Q: What does HSE06 on r2SCAN geometries give for an O atom (bonded to 1 In and 2 Ga; 2.73 Å from the defect) at an O vacancy holding one H (charge +1; as H on metal; the missing O was bonded to 1 In, 1 Ga and 1 Zn; nearest metals Ga at 1.8 Å, Zn at 1.9 Å, In at 2.2 Å, Zn at 3.2 Å and Ga at 3.2 Å) in amorphous InGaZnO4 (cooled at 270 K/ps) (remark: such values missed their lab check; a learned potential made the glass)?
A: The ¹⁷O C_Q is 5.32 MHz.

Task: estimate the r2SCAN+rVV10 result for wurtzite AlN containing 4.17 at.% boron relative to total cations ((0001) epitaxial film, biaxial strain of -2%, alloy modelled by one Al46B2N48 SQS, spatially uniform P reversal passing through hexagonal BN-like layers) (remark: this method missed its lab check; real films switch at far lower fields).
Answer: intrinsic Ec from the steepest slope of the path (forward) 47.0 MV/cm and ideal coercive field from the steepest point of the switching energy profile, backward 47.0 MV/cm

Q: What does r2SCAN + a Boltzmann size-effect model give for α-Ti3SiC2 (single-crystalline, (10-11) top surface, I ∥ [-12-10], specularity parameter p = 0 at all surfaces) (remark: not checked against measurements; its bulk resistivity comes from a calculation that missed its lab check)?
A: The film resistivity ρ at t = 5 nm, T = 295 K is 33.7 micro-ohm cm, the film resistivity ρ at t = 10 nm, T = 295 K is 25.8 micro-ohm cm and the film resistivity ρ at t = 20 nm, T = 295 K is 21.4 micro-ohm cm.

Q: What does ωB97M-V/SMD//B3LYP-D4 give for the first intermediate in the aqueous cleavage of the Si-O bond of SiH2(OSiH3)-OSiH3 (a cluster model of hydrogen silsesquioxane) by H3PO4 (3 further explicit waters, etchant at 1 mol/L, associative path; at this point: adduct)?
A: The WBI(Si–O_leaving) is 0.54, the IAO-derived charge of the silicon center is 1.32 e and the IAO atomic charge on the departing O atom is -1.01 e.

Q: What does DFT-HSE06 give for Mg_{Zr} in monoclinic ZrO2 in P2_1/c (ground-state structure at each charge state q) (remark: not checked against measurements)?
A: The CTL (0/-2) referenced to the valence band edge, cell volume changed hydrostatically by -1.5% is 1.408 eV, the CTL (0/-2) referenced to the valence band edge, cell volume changed hydrostatically by +1.5% is 1.377 eV, the defect level E(0/-2) − Ev, (001) biaxial strain of -2% is 1.536 eV, the defect level E(0/-2) − Ev, (001) biaxial strain of +2% is 1.323 eV, the thermodynamic transition level ε(0/-2) relative to the valence band maximum, uniaxial stress along [100] giving -1% strain is 1.414 eV and the thermodynamic transition level ε(0/-2) relative to the valence band maximum, uniaxial stress along [100] giving +1% strain is 1.367 eV.

Task: estimate the HSE06 on r2SCAN geometries result for an O atom (bonded to 1 In, 1 Ga and 1 Zn; 2.72 Å from the defect) at interstitial H (charge -1; as H on metal; nearest metals Zn at 1.6 Å, Zn at 1.7 Å, Zn at 2.9 Å, Ga at 3.2 Å and In at 3.5 Å) in a-InGaZnO (In:Ga:Zn = 1:1:4) (remark: such values missed their lab check; a learned potential made the glass; usually not the lowest form at this charge; includes a lasting rearrangement of the glass; the sign means little, as η is near 1).
Answer: ¹⁷O C_Q 4.91 MHz

Task: estimate the ωB97M-V//ωB97X-D3(BJ) result for gas-phase elimination of an atomic chlorine anion from AgCl(C2H4)⁻ to leave Ag(C2H4) (remark: not checked against measurements).
Answer: D(0 K) 1.36 eV

Task: estimate the DFT-r2SCAN result for P_{O} in α-Al2O3 in R-3c (net charge +1 e) (remark: such values missed their lab check, which had only other elements).
Answer: Al 2p XPS binding energy shift from the pristine host (initial-state approximation, one atom 4.5 Å away from the defect center) 0.57 eV

Q: What does r2SCAN+rVV10 give for a free-standing (111) film of 5 cation layers cut from monoclinic (P21/c) Hf0.5Zr0.5O2 (Hf and Zr in alternate planes, with 3 H2O taken up on each face per 49 Å² cell) (remark: not checked against measurements; sensitive to the arrangement of H; the k-mesh can miss a band edge)?
A: The E_vac − E_VBM at the surface with the higher E_vac is 6.75 eV, the depth of the valence band maximum below the lower of the two surface vacuum levels is 6.70 eV, the electron affinity (EA) at the higher-vacuum-level face is 2.33 eV, the E_vac − E_CBM on the side where the vacuum level is lower is 2.29 eV and the theoretical electronic band gap (counting any surface states) is 4.42 eV.

Task: estimate the DD-PBE0 + transition-state theory with r2SCAN prefactors result for a V_O filled by two H in amorphous In-Ga-Zn-O, In:Ga:Zn = 2:1:2 (site mean) (remark: a learned potential made the glass; not checked against measurements; a larger cell would probably lower r2SCAN's barrier at some sites).
Answer: log10 of the rate per second for two H on metal sites converting to one H on metal and a hydroxyl, lowest-barrier path, charge 0, at 100 °C -2.7, log10 of the rate per second for two H on metal sites converting to one H on metal and a hydroxyl, lowest-barrier path, charge 0, at 250 °C 1.8 and log10 of the rate per second for two H on metal sites converting to one H on metal and a hydroxyl, lowest-barrier path, charge 0, at 400 °C 4.4

Q: What does harmonic transition-state theory on RPBE//rev-vdW-DF2 give for AlH(CH3)I* → AlHI* + CH3* on Al-terminated θ-CuAl2(001)?
A: The decadic logarithm of the forward rate coefficient in s⁻¹ at 200 °C is 5.1, the decadic logarithm of the forward rate coefficient in s⁻¹ at 300 °C is 6.3, the decadic logarithm of the forward rate coefficient in s⁻¹ at 400 °C is 7.1, the log10 of the reverse rate constant in s⁻¹ at 300 °C, per site at unit coverages is 8.6 and the log10 of the reactive sticking coefficient at 300 °C is -0.9.

Task: estimate the DFT (LDA) result for a bilayer of H-WSTe (Te-W-S from the bottom) on WSe2 sliding from AbA BcB to AbA CaC stacking (sites lettered from the bottom, anions in capitals, strained to a common lattice) (remark: not checked against measurements).
Answer: lattice parameter 3.276 Å, change in the electrostatic potential jump, upper minus lower vacuum 91.9 mV, magnitude of ΔP_2D/2 on switching (out-of-plane dipole per unit area) 0.407 pC/m, E_barrier for sliding from AbA CaC 22.54 meV per unit cell, area-normalised barrier to interlayer sliding from AbA CaC stacking 2.426 meV/Å² and sliding barrier (out of AbA BcB stacking) 12.72 meV per unit cell